Computed values

With r2SCAN meta-GGA, we obtain for Na<sub>2</sub>TiF<sub>6</sub> (sodium titanium fluoride) in Fddd, #70 a ρ of 3.04 g cm⁻³, a formation energy ΔE<sub>cp</sub> relative to the most competing phases of 39 meV atom⁻¹ and a cohesive energy of 4.77 eV/atom. In the lab, Na2TiF6 (hexagonal, P-3m1) shows a density of 2.78 g/cm³. Calculations on Cs<sub>2</sub>PtI<sub>6</sub> (cesium platinum iodide) in Fm-3m, #225 with r²SCAN+rVV10 yield a ρ of 5.58 g cm⁻³, a formation energy ΔE<sub>cp</sub> relative to the most competing phases of -77 meV atom⁻¹ and a cohesive energy of 2.79 eV/atom. With r²SCAN+U, we obtain for LiLa<sub>2</sub>MnO<sub>6</sub> (lithium lanthanum manganese oxide) in Fm-3m, #225 a ρ of 6.48 g cm⁻³, a formation energy ΔE<sub>cp</sub> relative to the most competing phases of 73 meV atom⁻¹ and an electronic density of states at the Fermi level N(E<sub>F</sub>) of 0.67 per eV per atom. With r2SCAN meta-GGA, we obtain for BaIrGe2P in I4mm a ρ of 8.19 g cm⁻³, a formation energy ΔE<sub>cp</sub> relative to the most competing phases of 51 meV atom⁻¹, a cohesive energy of 4.72 eV/atom and an electronic density of states at the Fermi level N(E<sub>F</sub>) of 0.29 per eV per atom. Calculations on Cs<sub>4</sub>BSe<sub>2</sub>I<sub>3</sub> in C2/m, #12 with r2SCAN meta-GGA yield a ρ of 3.40 g cm⁻³, a formation energy ΔE<sub>cp</sub> relative to the most competing phases of 56 meV atom⁻¹ and a cohesive energy of 3.11 eV/atom. With GGA-PBE, we obtain for ScCoSi<sub>3</sub> (scandium cobalt silicide) in Cmmm, #65 a ρ of 4.09 g cm⁻³, a formation energy ΔE<sub>cp</sub> relative to the most competing phases of 9 meV atom⁻¹, a cohesive energy of 5.17 eV/atom and an electronic density of states at the Fermi level N(E<sub>F</sub>) of 0.48 per eV per atom. Calculations on Au<sub>4</sub>Al intermetallic in Im-3m, #229 with r2SCAN meta-GGA yield a ρ of 13.73 g cm⁻³, a formation energy ΔE<sub>cp</sub> relative to the most competing phases of 182 meV atom⁻¹, a cohesive energy of 3.49 eV/atom and an electronic density of states at the Fermi level N(E<sub>F</sub>) of 0.55 per eV per atom. When Au4Al (cubic, P4132) is measured, the density is 16.2 g/cm³. With r²SCAN+rVV10, we obtain for Cs<sub>2</sub>MnTe<sub>2</sub> (cesium manganese telluride) in Ibam, #72 a ρ of 4.47 g cm⁻³, a formation energy ΔE<sub>cp</sub> relative to the most competing phases of -33 meV atom⁻¹ and a cohesive energy of 3.12 eV/atom. With r2SCAN meta-GGA, we obtain for Cs<sub>3</sub>AuCl<sub>2</sub> (cesium gold chloride) in P4/mmm, #123 a ρ of 5.03 g cm⁻³, a formation energy ΔE<sub>cp</sub> relative to the most competing phases of 7 meV atom⁻¹ and a cohesive energy of 2.96 eV/atom. With r2SCAN meta-GGA, we obtain for Hf<sub>3</sub>Cd intermetallic in Pm-3n, #223 a ρ of 12.64 g cm⁻³, a cohesive energy of 5.01 eV/atom and an electronic density of states at the Fermi level N(E<sub>F</sub>) of 0.868 per eV per atom. Calculations on PtTeSe in P-3m1 with optB86b-vdW yield a ρ of 9.74 g cm⁻³ and an electronic density of states at the Fermi level N(E<sub>F</sub>) of 0.371 per eV per atom. With r2SCAN meta-GGA, we obtain for Cs<sub>2</sub>SnS<sub>2</sub> (cesium tin sulfide) in C2/m, #12 a ρ of 3.54 g cm⁻³, a formation energy ΔE<sub>cp</sub> relative to the most competing phases of 62 meV atom⁻¹ and a cohesive energy of 3.20 eV/atom. With r2SCAN meta-GGA, we obtain for NaBeBP2 in I-4m2 a ρ of 2.32 g cm⁻³, a formation energy ΔE<sub>cp</sub> relative to the most competing phases of 353 meV atom⁻¹ and a cohesive energy of 3.76 eV/atom. Calculations on Zr2Ti in P-62m with r2SCAN meta-GGA yield a ρ of 5.94 g cm⁻³, a cohesive energy of 5.29 eV/atom and an electronic density of states at the Fermi level N(E<sub>F</sub>) of 0.83 per eV per atom. Calculations on Li<sub>3</sub>FeCr<sub>3</sub>O<sub>8</sub> (lithium iron chromium oxide) in C2/m, #12 with r²SCAN+U yield a ρ of 4.24 g cm⁻³ and a formation energy ΔE<sub>cp</sub> relative to the most competing phases of 60 meV atom⁻¹. Calculations on Ba<sub>3</sub>Pb<sub>2</sub>Al<sub>2</sub>O<sub>10</sub> (barium lead aluminum oxide) in P-3m1, #164 with r2SCAN meta-GGA yield a ρ of 5.81 g cm⁻³, a formation energy ΔE<sub>cp</sub> relative to the most competing phases of 130 meV atom⁻¹ and a cohesive energy of 5.15 eV/atom. With r2SCAN meta-GGA, we obtain for Sr<sub>2</sub>C<sub>3</sub>ON<sub>4</sub>(CO<sub>3</sub>) in P1, #1 a ρ of 3.29 g cm⁻³, a formation energy ΔE<sub>cp</sub> relative to the most competing phases of 66 meV atom⁻¹ and a cohesive energy of 5.91 eV/atom. With r²SCAN+rVV10, we obtain for LiVO3 in C2/c a ρ of 3.52 g cm⁻³ and a cohesive energy of 5.51 eV/atom. When it is measured, the density is 3.0005 g/cm³ (monoclinic). Calculations on Cs3Au3P2 in R-3m with r²SCAN+rVV10 yield a ρ of 6.99 g cm⁻³, a formation energy ΔE<sub>cp</sub> relative to the most competing phases of -132 meV atom⁻¹ and a cohesive energy of 3.21 eV/atom. Calculations on NaCr<sub>3</sub>S<sub>3</sub> (sodium chromium sulfide) in P6<sub>3</sub>/m, #176 with r²SCAN+rVV10 yield a ρ of 3.62 g cm⁻³, a formation energy ΔE<sub>cp</sub> relative to the most competing phases of 106 meV atom⁻¹ and a cohesive energy of 3.97 eV/atom. With r²SCAN+U, we obtain for NiFeO<sub>3</sub> (nickel iron oxide) in P-1, #2 a ρ of 5.57 g cm⁻³ and a formation energy ΔE<sub>cp</sub> relative to the most competing phases of 96 meV atom⁻¹. With r²SCAN+rVV10, we obtain for AuITe$_{2}$ in Pmma, no. 51 a ρ of 7.76 g cm⁻³, a formation energy ΔE<sub>cp</sub> relative to the most competing phases of -23 meV atom⁻¹, a cohesive energy of 2.69 eV/atom and an electronic density of states at the Fermi level N(E<sub>F</sub>) of 0.08 per eV per atom. With r2SCAN meta-GGA, we obtain for Ca3HgTl in I4/mcm a ρ of 5.64 g cm⁻³, a formation energy ΔE<sub>cp</sub> relative to the most competing phases of 46 meV atom⁻¹, a cohesive energy of 2.22 eV/atom and an electronic density of states at the Fermi level N(E<sub>F</sub>) of 0.84 per eV per atom. Calculations on GdLuO<sub>2</sub>Se in Cmce, #64 with r2SCAN meta-GGA yield a ρ of 8.44 g cm⁻³, a formation energy ΔE<sub>cp</sub> relative to the most competing phases of 51 meV atom⁻¹ and a cohesive energy of 6.60 eV/atom.